Compound  Space group  Case  measured  Theory  Remark  ω_max(Γ) [cm-1]
Ga2CuLa  R-3m, no. 166  constrained to the LaAuGa2 lattice  -  HSE12s  without LO-TO splitting  166
B6Sb5P  P31m, no. 157  [11-20]–[0001] shear strain: +4.5%  -  r2SCAN meta-GGA  without LO-TO splitting  696
Lu2B  Fm-3m, no. 225  -  -  SevenNet-l3i5 (machine-learned potential)  without LO-TO splitting  271
MoHfS4  Pm, no. 6  -  -  rVV10  without LO-TO splitting  374
ordered NaGaS0.5Te1.5  P3m1, no. 156  -  -  rVV10  without LO-TO splitting  327
PtZrSSe3  P3m1, no. 156  +2.25% (0001) biaxial strain  -  r²SCAN+D3(BJ)  without LO-TO splitting  303
hafnium triselenide  P21/m, no. 11  -1.5% biaxial strain in (001), no Poisson relaxation  unstrained HfSe3 (P21/m): highest zone-centre phonon = 295 cm⁻¹ (298 K, Ag mode, Raman)  r²SCAN+D3(BJ)  without LO-TO splitting  288
ordered Sn0.875Si0.125  R3m, no. 160  +1.5% (11-20) biaxial strain  -  GFN1-xTB (tight binding)  without LO-TO splitting  319
V2CoSi2  Immm  -  -  r2SCAN meta-GGA  without LO-TO splitting  556
Li2BaMg2Ga2  R-3m  -  -  PET-OMAD-S (machine-learned potential)  without LO-TO splitting  355
ZrTi2CuIn2  I4/mmm  -  -  MACE-MPA-0 (machine-learned potential)  without LO-TO splitting  197
dicobalt silicide  P-62m, no. 189  -  -  r2SCAN meta-GGA  without LO-TO splitting  525
rock salt tin(II) telluride  -  -2.25% uniaxial deformation along [001]  unstrained SnTe (rock salt, Fm-3m): zone-centre TO phonon = 3.2 meV (4 K)  PET-MAD-S 1.6 (machine-learned potential)  without LO-TO splitting  45
PdHfGeSi  Pmn21, no. 31  constrained to the TiPdGeSi lattice  -  GGA-PBEsol  without LO-TO splitting  391
SiSSe  C2/m, no. 12  -  -  r²SCAN+D3(BJ)  without LO-TO splitting  577
Ru2YP2  I4/mmm, no. 139  [100]–[001] shear strain: +3.38%  -  HSE06 hybrid DFT  without LO-TO splitting  436
Sc4S4TeSe  C2/m  -  -  r2SCAN meta-GGA  without LO-TO splitting  338
VHf3P4  P3m1, no. 156  -  -  r2SCAN meta-GGA  doubtful; without LO-TO splitting  380
orthorhombic LaGaO3  Pnma  -  -  r²SCAN+D4  without LO-TO splitting  717
A15 IrV3  Pm-3n, no. 223  +3% uniaxial deformation along [001]  -  r2SCAN meta-GGA  without LO-TO splitting  342
ordered Sn0.375Si0.125Ge0.5  Pmm2, no. 25  P = 3 GPa  -  GFN1-xTB (tight binding)  without LO-TO splitting  375
TaCr2N  Cmmm  -  -  GGA-PBEsol  without LO-TO splitting  661
cubic trivanadium silicide  -  +1.6% uniaxial deformation along [111]  -  MACE-MPA-0 (machine-learned potential)  without LO-TO splitting  303
PtNbSi2  P4/nmm, no. 129  -  -  HSE06 hybrid DFT  without LO-TO splitting  367